First-principles data

When the FeCo2Ni2(11-20) surface (R3m) (7.4 Å film) is calculated with r2SCAN, the work function φ is 4.24 eV.
When the Sc5ZrSb6(010) surface (C2/m) (12.3 Å film) is calculated with HSE06, the work function φ is 3.89 eV.